formula, system, method, remark, mean ICOHP of the intact back bonds to La before the modification (surface O bonded to 1 H of the added atoms) [eV], mean ICOHP of the intact back bonds to La after the modification (surface O bonded to 1 H of the added atoms) [eV]
"restructured, hydroxylated h-La2O3(0001) surface bearing OH, after uptake of 3.3 HCl molecules per nm²", 1.20 nm² surface cell, r²SCAN+rVV10, "a rebuilt layer, which a real surface needn't reach; from a provisional projection", -3.35, -2.33